Relaxed structures from a DFT study of these cases:
- an O vacancy with added H near the interface of amorphous HfO2 on amorphous SiO2
- an O vacancy near the interface of amorphous HfO2 on amorphous SiO2

They can include metastable forms and reference structures, such as a clean host or a free molecule. Learned potentials proposed many of the starting structures, and made any amorphous part.

A periodic cell (HHf40O149Si35, charge +1), relaxed in r2SCAN:
225
Lattice="11 0 0 0 11 0 0 0 24.3671" pbc="T T T"
O 6.985 3.682 0.088
Hf 8.023 7.351 0.148
Si 7.957 2.374 0.192
Hf 3.273 10.763 0.216
O 0.75 8.699 0.525
O 1.169 3.251 0.567
O 6.998 1.254 0.946
Hf 4.324 7.62 0.888
O 9.285 2.805 1.068
Hf 10.595 4.627 1.149
O 1.587 0.261 1.269
O 6.241 8.023 1.252
Hf 10.783 10.347 1.322
O 9.025 8.706 1.42
O 8.718 5.809 1.456
Hf 7.251 10.082 1.496
O 3.956 0.893 1.859
O 3.382 9.269 1.88
O 9.02 0.151 1.983
Hf 2.201 2.1 2.065
O 0.653 5.888 2.291
O 4.185 3.384 2.5
O 3.455 6.717 2.469
Hf 5.655 1.958 2.664
O 5.811 10.795 2.92
O 0.189 1.475 2.961
O 7.377 3.018 2.967
O 0.213 9.138 2.987
Hf 9.252 1.895 3.1
O 9.825 4.138 3.229
Hf 7.904 4.973 3.171
Hf 1.649 7.647 3.205
O 7.564 9.193 3.342
O 1.572 3.505 3.406
Hf 9.347 8.312 3.443
Hf 3.709 10.463 3.491
Hf 4.023 5.088 3.636
O 5.988 5.524 3.594
O 2.554 1.024 3.926
Hf 0.41 5.002 4.328
O 8.345 6.681 4.293
O 8.204 0.621 4.384
O 10.94 7.118 4.427
O 2.764 8.767 4.474
O 5.426 1.69 4.625
O 2.218 5.998 4.59
Hf 6.66 10.177 4.855
Hf 1.133 2.002 4.99
O 10.014 2.351 5.184
O 4.663 10.228 5.228
O 3.939 3.905 5.311
O 7.633 4.442 5.418
O 6.157 8.231 5.427
O 9.331 9.104 5.355
O 4.515 6.324 5.552
Hf 6.582 6.277 5.639
O 0.317 0.2 5.752
O 1.324 3.887 5.823
O 10.203 5.3 6.033
Hf 9.232 0.353 6.099
Hf 4.142 8.402 6.104
Hf 9.894 7.32 6.246
Hf 4.52 2.22 6.311
Hf 9.062 3.645 6.533
Hf 2.818 5.192 6.55
O 2.491 1.65 6.607
O 7.329 10.668 6.71
O 8.081 6.815 7.032
O 0.512 8.102 7.145
O 8.424 1.851 7.182
Hf 0.839 10.141 7.322
O 2.786 9.735 7.384
O 4.939 0.6 7.539
O 3.253 7.042 7.477
O 5.982 2.912 7.585
O 9.828 10.389 7.849
O 3.485 3.739 7.937
O 5.129 8.821 7.859
O 0.093 3.059 8.032
O 1.309 5.565 7.971
O 5.893 5.796 8.068
Hf 6.823 0.991 8.238
Hf 1.922 2.286 8.446
O 8.877 4.3 8.45
O 0.941 0.525 8.81
Hf 1.732 7.471 8.765
Hf 7.853 6.072 8.931
Hf 4.062 10.373 8.938
Hf 5.202 4.03 9.201
Hf 10.886 4.686 9.158
O 9.868 6.571 9.171
Hf 4.986 7.429 9.263
O 3.397 1.32 9.492
O 0.489 8.988 9.62
O 6.142 10.481 9.6
O 8.493 1.159 9.685
O 7.005 7.666 9.746
O 3.248 8.507 9.667
Hf 10.152 10.874 9.826
O 3.917 5.824 9.915
O 6.033 2.227 10.061
O 6.952 4.647 10.173
O 1.476 3.603 10.284
O 1.142 6.277 10.43
Hf 8.041 2.936 10.609
O 9.135 9.306 10.706
O 9.924 3.754 10.856
Hf 10.449 7.676 10.86
O 4.06 3.66 10.99
Hf 7.107 9.377 10.99
O 5.179 8.352 11.248
Hf 2.742 5.157 11.336
O 3.924 10.612 11.251
O 10.746 0.964 11.367
Hf 4.29 1.689 11.353
Hf 0.395 2.727 11.789
O 8.936 6.63 11.767
Si 4.206 9.302 12.157
O 7.361 10.901 12.184
O 2.403 1.905 12.319
O 7.883 2.455 12.467
O 0.412 7.634 12.557
O 5.46 1.579 12.92
O 7.258 8.182 12.935
O 2.933 8.664 12.93
O 3.428 5.882 13.038
Si 7.026 1.2 13.072
O 0.83 4.077 13.235
Si 8.37 6.991 13.218
O 5.209 9.717 13.398
Si 1.938 1.377 13.792
H 0.479 1.707 13.811
O 2.004 10.809 13.937
O 7.68 5.77 14.016
Si 0.053 7.495 14.112
Si 6.169 8.637 14.116
O 9.446 7.702 14.207
Si 2.304 9.28 14.307
Si 4.299 6.029 14.397
O 5.364 7.272 14.373
O 7.455 0.91 14.603
O 9.558 4.082 14.55
O 5.007 4.583 14.626
Si 0.137 4.503 14.654
O 0.396 6.08 14.795
O 0.942 8.619 14.846
O 2.756 2.147 14.914
Si 8.272 4.827 15.205
O 7.059 9.345 15.262
O 3.364 9.21 15.517
Si 7.661 10.806 15.747
O 7.144 3.834 15.811
O 3.502 6.322 15.795
O 0.647 3.796 16.003
Si 5.531 3.866 15.991
O 4.954 2.37 16.228
O 9.213 10.838 16.24
Si 3.415 1.924 16.384
O 8.814 5.76 16.41
O 3.176 0.42 16.852
O 0.332 1.308 16.88
Si 3.38 9.845 17.002
O 6.82 0.2 17.06
Si 0.927 2.801 17.243
Si 4.252 6.177 17.242
O 4.933 4.697 17.26
O 2.535 2.797 17.421
O 5.54 7.145 17.431
Si 10.012 0.542 17.472
O 4.805 9.636 17.661
Si 8.928 5.721 18.017
O 2.345 9.09 17.977
Si 6.169 10.259 18.181
O 9.165 1.686 18.271
O 3.199 6.57 18.4
O 8.822 4.211 18.544
O 10.272 6.474 18.483
O 7.07 8.963 18.546
O 0.248 3.253 18.638
O 10.351 10.441 18.606
O 7.722 6.46 18.724
Si 6.496 7.452 18.704
Si 9.704 2.994 19.078
Si 2.59 7.924 19.087
O 5.921 0.147 19.49
O 1.202 7.581 19.759
Si 10.67 7.171 19.885
O 5.779 7.178 20.12
Si 9.847 10.121 20.12
O 3.559 8.465 20.284
O 9.833 8.514 20.256
O 8.371 10.701 20.434
Si 6.961 0.445 20.676
O 9.581 2.858 20.691
O 7.133 2.037 20.779
O 10.47 6.105 21.096
Si 4.622 7.593 21.154
O 10.858 10.856 21.16
Si 8.258 2.824 21.629
O 3.834 6.299 21.722
O 7.711 4.296 21.995
O 6.274 10.931 22.035
O 5.349 8.465 22.334
Si 0.38 0.321 22.61
O 0.937 1.862 22.581
Si 10.643 6.558 22.647
O 1 7.505 22.59
O 5.132 4.242 22.686
O 2.53 4.117 22.784
Si 3.804 5.155 22.886
O 1.689 10.284 22.941
O 8.466 2.029 23.044
Si 6.1 9.714 23.046
O 9.39 7.417 23.135
Si 6.624 4.626 23.163
Si 1.92 2.793 23.499
Si 1.558 8.675 23.518
O 6.736 6.155 23.593
O 10.78 5.329 23.702
O 10.394 0.019 23.825
O 3.149 8.628 23.845
O 7.487 9.34 23.801
O 3.056 1.785 24.081
O 3.874 5.936 24.294
O 5.237 10.247 24.333

A periodic cell (HHf40O149Si35, net moment 1 μB), relaxed in r2SCAN:
225
Lattice="11 0 0 0 11 0 0 0 24.3671" pbc="T T T"
O 6.984 3.659 0.062
Hf 7.999 7.35 0.135
Si 7.975 2.364 0.174
Hf 3.231 10.747 0.258
O 0.732 8.637 0.453
O 1.152 3.281 0.567
O 7.036 1.225 0.927
Hf 4.295 7.607 0.926
O 9.293 2.806 1.043
Hf 10.57 4.655 1.148
O 6.218 8.026 1.24
Hf 10.767 10.25 1.234
O 1.511 0.264 1.287
O 8.684 5.797 1.399
O 9.016 8.698 1.411
Hf 7.282 10.088 1.51
O 3.938 0.868 1.862
O 3.362 9.272 1.885
O 9.102 0.162 1.992
Hf 2.239 2.148 2.071
O 0.62 5.921 2.284
O 4.267 3.339 2.405
O 3.417 6.704 2.492
Hf 5.686 1.923 2.651
O 7.399 2.987 2.941
O 5.807 10.783 2.898
O 0.265 1.784 2.983
O 0.216 9.114 2.955
Hf 9.277 1.933 3.102
Hf 7.866 4.966 3.128
O 9.806 4.163 3.202
Hf 1.634 7.619 3.27
O 7.58 9.216 3.341
O 1.923 3.731 3.362
O 5.929 5.472 3.546
Hf 9.356 8.32 3.471
Hf 3.664 10.485 3.515
Hf 3.904 4.978 3.587
O 2.535 1.064 3.916
O 8.285 6.685 4.209
Hf 0.458 4.964 4.318
O 8.199 0.62 4.359
O 10.894 7.127 4.465
O 2.742 8.809 4.498
O 5.436 1.687 4.616
O 2.222 6.055 4.656
Hf 6.653 10.211 4.846
Hf 1.091 2.119 4.969
O 9.918 2.313 5.21
O 4.654 10.262 5.229
O 4.023 3.958 5.338
O 7.602 4.451 5.37
O 6.163 8.275 5.408
O 9.319 9.09 5.379
Hf 6.558 6.304 5.533
O 4.523 6.393 5.576
O 0.301 0.254 5.709
O 1.435 3.92 5.89
Hf 9.215 0.396 6.096
O 10.208 5.282 6.055
Hf 4.152 8.433 6.114
Hf 4.529 2.235 6.306
Hf 9.911 7.311 6.282
Hf 9.018 3.676 6.503
O 2.526 1.658 6.604
Hf 2.853 5.245 6.565
O 7.315 10.7 6.706
O 8.05 6.783 6.987
O 8.412 1.876 7.212
O 0.518 8.155 7.155
Hf 0.851 10.206 7.259
O 2.787 9.754 7.392
O 4.939 0.625 7.549
O 3.28 7.088 7.527
O 5.985 2.931 7.603
O 9.849 10.416 7.835
O 5.136 8.861 7.867
O 0.099 3.078 8.043
O 3.498 3.774 7.965
O 1.311 5.623 7.979
O 5.856 5.805 8.124
Hf 6.822 1.014 8.246
Hf 1.939 2.323 8.4
O 8.868 4.316 8.443
O 0.959 0.544 8.781
Hf 1.729 7.527 8.769
Hf 7.826 6.078 8.9
Hf 4.048 10.408 8.94
Hf 10.882 4.717 9.13
O 9.848 6.61 9.135
Hf 5.197 4.052 9.218
Hf 4.974 7.457 9.258
O 3.39 1.354 9.503
O 6.133 10.505 9.612
O 8.492 1.158 9.698
O 7.002 7.684 9.737
O 3.244 8.553 9.69
O 0.479 9.019 9.662
Hf 10.18 10.875 9.807
O 3.903 5.864 9.946
O 6.029 2.242 10.081
O 6.965 4.655 10.183
O 1.477 3.65 10.286
O 1.122 6.315 10.43
Hf 8.051 2.946 10.601
O 9.128 9.324 10.702
O 9.923 3.782 10.848
Hf 10.432 7.685 10.85
O 4.055 3.691 11.015
Hf 7.106 9.395 10.973
O 10.765 0.987 11.342
Hf 2.723 5.187 11.334
O 5.18 8.373 11.255
O 3.922 10.643 11.265
Hf 4.292 1.719 11.352
Hf 0.397 2.753 11.762
O 8.925 6.635 11.767
Si 4.198 9.322 12.152
O 7.345 10.897 12.207
O 2.398 1.924 12.323
O 7.894 2.456 12.465
O 0.39 7.644 12.559
O 5.458 1.603 12.929
O 7.244 8.186 12.933
O 2.917 8.68 12.917
Si 7.022 1.213 13.07
O 3.402 5.899 13.056
O 0.81 4.085 13.239
Si 8.355 6.996 13.211
O 5.184 9.724 13.414
Si 1.922 1.387 13.784
H 0.465 1.716 13.81
O 1.987 10.82 13.94
O 7.665 5.769 14.005
Si 0.033 7.503 14.109
Si 6.157 8.645 14.109
O 9.426 7.702 14.214
Si 2.286 9.288 14.293
Si 4.286 6.039 14.4
O 5.358 7.278 14.385
O 7.444 0.93 14.61
O 9.549 4.091 14.577
O 4.993 4.589 14.627
Si 0.128 4.513 14.656
O 0.38 6.091 14.801
O 0.925 8.627 14.842
O 2.743 2.143 14.917
Si 8.253 4.838 15.203
O 7.053 9.354 15.255
O 3.345 9.207 15.507
Si 7.661 10.812 15.733
O 7.133 3.836 15.806
O 3.499 6.324 15.808
O 0.653 3.814 16.006
Si 5.521 3.862 15.983
O 4.951 2.363 16.218
O 9.221 10.843 16.209
Si 3.412 1.916 16.377
O 8.766 5.789 16.407
O 3.179 0.414 16.857
O 0.337 1.316 16.857
Si 3.384 9.837 16.99
O 6.845 0.19 17.07
Si 0.933 2.805 17.232
Si 4.254 6.166 17.247
O 4.926 4.683 17.261
Si 10.018 0.544 17.444
O 2.539 2.793 17.419
O 5.547 7.124 17.438
O 4.819 9.626 17.629
Si 8.915 5.724 18.009
O 2.359 9.082 17.977
Si 6.178 10.242 18.174
O 9.173 1.683 18.251
O 3.206 6.558 18.409
O 8.831 4.204 18.507
O 10.259 6.482 18.46
O 0.256 3.247 18.631
O 7.069 8.942 18.551
O 10.359 10.436 18.569
Si 6.492 7.434 18.718
O 7.716 6.438 18.759
Si 9.707 2.991 19.059
Si 2.591 7.913 19.087
O 5.921 0.125 19.483
O 1.196 7.562 19.733
Si 10.66 7.17 19.868
O 5.76 7.163 20.124
Si 9.863 10.13 20.089
O 9.839 8.524 20.232
O 3.547 8.457 20.291
O 8.389 10.711 20.404
Si 6.971 0.439 20.66
O 7.138 2.033 20.747
O 9.578 2.863 20.67
O 10.435 6.108 21.075
O 10.892 10.868 21.107
Si 4.614 7.592 21.167
Si 8.255 2.821 21.609
O 3.827 6.302 21.743
O 7.698 4.288 21.971
O 6.3 10.935 22.024
O 5.352 8.481 22.317
O 0.991 7.503 22.52
Si 0.389 0.308 22.579
O 0.935 1.853 22.585
Si 10.624 6.564 22.629
O 5.123 4.233 22.676
O 2.526 4.107 22.783
Si 3.797 5.146 22.9
O 1.695 10.269 22.918
O 8.472 2.023 23.018
Si 6.081 9.735 23.05
Si 6.618 4.614 23.15
O 9.374 7.431 23.118
Si 1.899 2.797 23.518
Si 1.57 8.647 23.468
O 6.729 6.146 23.565
O 10.774 5.342 23.679
O 3.146 8.596 23.843
O 7.463 9.355 23.812
O 10.367 10.969 23.752
O 3.023 1.79 24.123
O 3.874 5.916 24.312
O 5.189 10.284 24.294

A periodic cell (HHf40O149Si35, charge -1), relaxed in r2SCAN:
225
Lattice="11 0 0 0 11 0 0 0 24.3671" pbc="T T T"
O 7.048 3.706 0.043
Si 7.99 2.379 0.175
Hf 8.057 7.355 0.181
Hf 3.35 10.795 0.207
O 1.253 3.255 0.559
O 0.835 8.748 0.616
O 7.016 1.266 0.897
Hf 4.345 7.619 0.905
O 9.303 2.806 1.07
O 1.669 0.284 1.221
Hf 10.601 4.601 1.155
O 6.263 8.007 1.228
O 9.04 8.723 1.419
Hf 10.829 10.459 1.421
O 8.732 5.821 1.494
Hf 7.255 10.104 1.487
O 3.98 0.927 1.872
O 3.482 9.304 1.868
O 8.982 0.151 1.989
Hf 2.199 2.092 2.108
O 0.672 5.849 2.267
O 4.143 3.402 2.547
O 3.454 6.721 2.46
O 0.132 1.342 2.79
Hf 5.631 1.981 2.752
O 5.835 10.825 2.937
O 7.37 3.024 2.971
O 0.202 9.172 3.018
Hf 9.238 1.888 3.117
O 9.822 4.119 3.224
Hf 7.914 4.978 3.245
Hf 1.628 7.643 3.197
O 7.533 9.155 3.314
O 1.469 3.417 3.436
Hf 9.339 8.318 3.426
Hf 3.724 10.466 3.505
O 5.992 5.521 3.642
Hf 4.017 5.114 3.696
O 2.501 0.989 3.925
Hf 0.407 4.989 4.33
O 8.361 6.692 4.338
O 8.171 0.614 4.374
O 10.921 7.113 4.375
O 2.753 8.764 4.442
O 2.2 6 4.563
O 5.301 1.713 4.666
Hf 6.674 10.114 4.868
Hf 1.164 1.98 5.095
O 10.035 2.318 5.156
O 4.685 10.169 5.213
O 3.875 3.896 5.322
O 9.294 9.116 5.332
O 7.674 4.439 5.434
O 6.162 8.175 5.455
O 4.484 6.295 5.58
O 0.293 0.156 5.673
Hf 6.55 6.229 5.72
O 1.293 3.921 5.827
O 10.188 5.308 6.005
Hf 9.217 0.339 6.095
Hf 4.122 8.367 6.135
Hf 9.829 7.291 6.205
Hf 4.405 2.236 6.423
Hf 9.128 3.611 6.581
Hf 2.767 5.155 6.625
O 2.419 1.649 6.663
O 7.317 10.642 6.712
O 8.364 1.85 7.125
O 8.06 6.81 7.064
O 0.455 8.009 7.127
Hf 0.806 10.032 7.209
O 2.781 9.674 7.303
O 4.913 0.551 7.503
O 3.196 7.018 7.492
O 5.919 2.889 7.654
O 9.841 10.422 7.81
O 0.003 3.092 7.925
O 5.098 8.765 7.883
O 3.453 3.739 7.951
O 1.243 5.56 8.018
O 5.848 5.785 8.066
Hf 6.792 0.988 8.231
O 8.811 4.285 8.455
O 1.057 0.296 8.711
Hf 1.709 2.21 8.721
Hf 1.692 7.442 8.817
Hf 4.002 10.364 8.901
Hf 7.791 6.043 8.952
Hf 10.822 4.678 9.194
Hf 5.106 4.02 9.274
O 9.787 6.527 9.263
Hf 4.919 7.395 9.333
O 3.409 1.319 9.482
O 8.449 1.179 9.643
O 0.464 8.957 9.573
O 6.1 10.468 9.573
O 3.214 8.517 9.673
Hf 10.277 0.007 9.811
O 6.955 7.619 9.806
O 3.845 5.798 9.965
O 5.968 2.209 10.111
O 1.462 3.734 10.195
O 6.896 4.631 10.195
O 1.09 6.352 10.521
Hf 7.997 2.913 10.622
O 9.089 9.352 10.609
O 9.884 3.67 10.843
Hf 10.387 7.767 10.863
Hf 7.109 9.403 10.946
O 3.972 3.634 11.062
O 5.16 8.341 11.295
O 3.908 10.592 11.254
Hf 4.263 1.664 11.364
Hf 2.567 5.087 11.433
Hf 0.339 2.423 11.567
O 10.427 0.731 11.664
O 9.005 6.659 11.914
Si 4.204 9.312 12.187
O 7.272 10.913 12.172
O 2.335 1.747 12.281
O 7.769 2.482 12.487
O 0.317 8.057 12.56
O 1.019 4.131 12.909
O 5.381 1.56 12.981
O 3.434 5.914 13.037
O 7.28 8.224 12.993
O 2.936 8.704 12.995
Si 6.955 1.204 13.075
Si 8.409 7.067 13.331
O 5.198 9.74 13.434
Si 1.89 1.366 13.797
H 0.478 1.806 13.878
Si 0.058 7.61 14.074
Si 6.164 8.668 14.143
O 1.861 10.803 14.059
O 9.619 4.078 14.244
O 7.731 5.856 14.162
Si 0.217 4.504 14.291
O 9.466 7.789 14.343
Si 4.307 6.048 14.372
O 0.415 6.088 14.437
O 5.364 7.3 14.414
Si 2.309 9.302 14.373
O 7.439 0.913 14.598
O 5.059 4.62 14.607
O 2.847 2.122 14.831
O 1.033 8.526 14.974
Si 8.414 4.742 15.126
O 7.028 9.373 15.324
O 3.413 9.317 15.556
O 0.698 3.831 15.692
O 7.222 3.816 15.757
O 3.465 6.3 15.757
Si 7.65 10.839 15.759
Si 5.605 3.92 15.966
Si 3.399 2.002 16.347
O 4.947 2.462 16.276
O 9.203 10.878 16.264
O 9.174 5.429 16.385
O 0.282 1.439 16.795
O 3.087 0.528 16.905
Si 0.873 2.959 17.035
Si 3.362 9.953 17.035
O 6.839 0.288 17.078
O 5.074 4.832 17.222
Si 4.204 6.214 17.201
O 2.475 2.945 17.292
Si 10.003 0.658 17.447
O 5.313 7.368 17.445
O 4.766 9.856 17.747
Si 8.953 5.733 17.95
O 2.362 9.093 17.969
O 9.143 1.82 18.214
O 7.639 6.588 18.154
Si 6.169 10.39 18.219
O 0.138 3.5 18.385
O 3.096 6.493 18.352
O 10.213 6.554 18.522
Si 6.452 7.534 18.583
O 7.017 9.053 18.57
O 10.407 10.612 18.619
O 8.702 4.359 18.757
Si 9.684 3.121 19.031
Si 2.607 7.895 19.046
O 5.967 0.284 19.527
O 1.227 7.62 19.773
Si 10.684 7.239 19.903
O 5.92 7.107 20.056
Si 9.903 10.22 20.119
O 3.673 8.395 20.174
O 9.873 8.609 20.225
O 8.421 10.782 20.412
O 9.693 2.885 20.647
Si 7.027 0.535 20.702
O 7.224 2.122 20.795
O 10.491 6.181 21.117
Si 4.742 7.566 21.078
O 10.897 10.902 21.199
Si 8.385 2.881 21.623
O 3.939 6.299 21.683
O 7.838 4.354 21.983
O 6.363 10.993 22.058
O 5.432 8.518 22.213
O 0.984 1.88 22.601
O 5.224 4.255 22.629
Si 0.424 0.34 22.661
Si 10.673 6.581 22.686
O 1.038 7.515 22.665
O 2.612 4.123 22.762
Si 3.891 5.159 22.858
O 8.568 2.072 23.03
Si 6.167 9.729 23.015
O 1.722 10.287 22.96
Si 6.71 4.656 23.126
O 9.432 7.451 23.168
Si 2.007 2.797 23.495
O 6.793 6.186 23.543
Si 1.599 8.696 23.586
O 10.78 5.316 23.698
O 3.205 8.634 23.842
O 7.532 9.334 23.784
O 10.44 0.042 23.876
O 3.165 1.772 23.982
O 3.95 5.939 24.261
O 5.3 10.244 24.302

A periodic cell (HHf40O149Si35, charge -1), relaxed in r2SCAN:
225
Lattice="11 0 0 0 11 0 0 0 24.3671" pbc="T T T"
O 7.014 3.653 0.055
Si 7.992 2.351 0.185
Hf 8.035 7.335 0.162
Hf 3.285 10.745 0.259
O 0.777 8.66 0.47
O 1.207 3.268 0.559
O 7.044 1.216 0.919
Hf 4.318 7.587 0.933
O 9.31 2.776 1.055
Hf 10.577 4.621 1.147
O 6.241 8.013 1.229
O 1.558 0.272 1.272
Hf 10.808 10.266 1.267
O 8.702 5.767 1.396
O 9.037 8.695 1.407
Hf 7.294 10.079 1.502
O 3.963 0.877 1.864
O 3.462 9.289 1.85
O 9.106 0.144 1.992
Hf 2.263 2.144 2.081
O 0.596 5.936 2.203
O 4.26 3.341 2.449
O 3.424 6.673 2.478
Hf 5.692 1.92 2.673
O 7.404 2.99 2.928
O 5.822 10.784 2.904
O 0.268 1.735 2.97
O 0.23 9.15 2.98
Hf 9.282 1.919 3.108
O 9.822 4.131 3.228
Hf 7.919 4.957 3.161
Hf 1.605 7.533 3.279
O 7.572 9.194 3.322
O 1.868 3.699 3.388
Hf 9.384 8.361 3.48
Hf 3.669 10.454 3.522
Hf 3.968 5.003 3.635
O 5.962 5.472 3.554
O 2.546 1.047 3.917
Hf 0.5 5.029 4.264
O 8.322 6.693 4.25
O 8.19 0.616 4.353
O 10.881 7.133 4.454
O 2.78 8.793 4.478
O 5.444 1.696 4.633
O 2.305 6.058 4.707
Hf 6.66 10.187 4.838
Hf 1.096 2.094 4.96
O 9.941 2.273 5.2
O 4.667 10.248 5.235
O 3.975 3.927 5.351
O 7.639 4.436 5.384
O 6.168 8.262 5.402
O 9.288 9.139 5.387
Hf 6.596 6.297 5.538
O 4.575 6.354 5.599
O 0.311 0.225 5.718
O 1.391 3.84 5.92
Hf 9.215 0.364 6.082
O 10.211 5.282 6.09
Hf 4.15 8.392 6.094
Hf 9.888 7.294 6.241
Hf 4.516 2.225 6.314
Hf 9.072 3.652 6.5
O 2.519 1.613 6.589
Hf 2.771 5.221 6.557
O 7.3 10.688 6.705
O 8.037 6.782 7.016
O 8.406 1.857 7.193
O 0.488 8.116 7.163
Hf 0.833 10.167 7.27
O 2.772 9.739 7.392
O 3.227 7.073 7.502
O 4.93 0.606 7.553
O 5.973 2.916 7.615
O 9.824 10.394 7.834
O 5.115 8.818 7.875
O 3.481 3.728 7.98
O 0.038 3.058 8.053
O 1.29 5.582 8.052
Hf 6.821 0.996 8.227
O 5.819 5.787 8.165
Hf 1.903 2.315 8.359
O 8.829 4.286 8.45
O 0.924 0.532 8.775
Hf 1.712 7.495 8.787
Hf 7.797 6.047 8.904
Hf 4.031 10.386 8.922
Hf 5.157 4.038 9.213
Hf 10.833 4.692 9.156
O 9.792 6.556 9.242
Hf 4.949 7.43 9.28
O 3.344 1.324 9.491
O 0.454 9.002 9.649
O 6.126 10.478 9.609
O 8.47 1.147 9.693
O 3.225 8.534 9.698
O 6.979 7.641 9.786
Hf 10.153 10.859 9.793
O 3.835 5.851 9.946
O 5.995 2.22 10.085
O 6.935 4.636 10.206
O 1.443 3.618 10.269
O 1.092 6.326 10.51
Hf 8.012 2.933 10.595
O 9.091 9.31 10.683
O 9.89 3.748 10.869
Hf 10.415 7.7 10.881
O 4.021 3.672 11.02
Hf 7.079 9.38 10.974
Hf 4.271 1.699 11.322
O 5.162 8.35 11.29
O 3.912 10.622 11.265
O 10.741 0.942 11.353
Hf 2.672 5.154 11.353
Hf 0.38 2.71 11.732
O 8.994 6.643 11.924
Si 4.191 9.319 12.17
O 7.326 10.886 12.211
O 2.375 1.873 12.304
O 7.84 2.453 12.463
O 0.341 7.921 12.596
O 5.413 1.579 12.928
O 3.417 5.914 13.03
O 7.248 8.2 12.996
O 2.92 8.697 12.966
Si 6.978 1.203 13.061
O 0.909 4.122 13.127
Si 8.384 7.054 13.332
O 5.181 9.74 13.425
Si 1.905 1.388 13.776
H 0.458 1.771 13.809
O 1.896 10.823 13.981
Si 0.028 7.603 14.127
Si 6.141 8.668 14.144
O 7.7 5.841 14.158
O 9.43 7.801 14.338
Si 2.292 9.311 14.337
O 9.573 4.052 14.359
Si 4.279 6.05 14.379
O 5.336 7.302 14.423
Si 0.143 4.535 14.506
O 7.408 0.941 14.607
O 5.016 4.613 14.612
O 0.361 6.113 14.633
O 2.756 2.153 14.885
O 0.988 8.597 14.957
Si 8.34 4.748 15.171
O 7.017 9.387 15.308
O 3.389 9.304 15.522
Si 7.649 10.849 15.748
O 7.16 3.814 15.787
O 3.429 6.299 15.759
O 0.643 3.857 15.877
Si 5.543 3.901 15.974
O 9.217 10.902 16.21
O 4.915 2.428 16.258
Si 3.369 1.977 16.375
O 9.087 5.47 16.408
O 0.299 1.412 16.84
O 3.059 0.492 16.888
Si 3.36 9.923 17.01
O 6.883 0.266 17.101
Si 0.882 2.916 17.16
O 4.994 4.794 17.229
Si 4.155 6.194 17.213
Si 9.993 0.633 17.442
O 2.489 2.906 17.369
O 5.282 7.328 17.462
O 4.79 9.841 17.663
Si 8.915 5.715 17.988
O 2.376 9.069 17.955
O 9.149 1.794 18.228
O 7.581 6.515 18.242
Si 6.173 10.356 18.211
O 3.049 6.471 18.36
O 0.176 3.42 18.526
O 10.176 6.562 18.505
Si 6.407 7.496 18.618
O 6.992 9.007 18.578
O 10.359 10.539 18.575
O 8.727 4.318 18.763
Si 9.683 3.074 19.085
Si 2.576 7.881 19.052
O 5.943 0.246 19.515
O 1.175 7.637 19.743
Si 10.641 7.232 19.897
O 5.861 7.08 20.08
Si 9.882 10.197 20.097
O 3.63 8.374 20.191
O 9.824 8.591 20.236
O 8.412 10.788 20.395
Si 7.004 0.515 20.691
O 9.659 2.838 20.691
O 7.185 2.104 20.784
O 10.441 6.151 21.083
Si 4.696 7.549 21.109
O 10.928 10.894 21.116
Si 8.337 2.845 21.643
O 3.897 6.281 21.71
O 7.805 4.321 22.005
O 6.351 10.968 22.041
O 5.408 8.505 22.218
O 1.03 7.484 22.547
Si 0.434 0.308 22.597
O 0.987 1.85 22.585
O 5.195 4.228 22.638
Si 10.66 6.548 22.654
O 2.59 4.091 22.762
Si 3.861 5.13 22.879
O 1.734 10.257 22.91
O 8.522 2.02 23.034
Si 6.126 9.726 23.021
Si 6.676 4.623 23.149
O 9.421 7.421 23.154
Si 1.96 2.789 23.515
Si 1.609 8.642 23.483
O 6.758 6.157 23.552
O 10.804 5.29 23.651
O 3.19 8.575 23.83
O 7.495 9.332 23.791
O 10.41 10.973 23.765
O 3.091 1.781 24.095
O 3.929 5.901 24.285
O 5.231 10.271 24.26
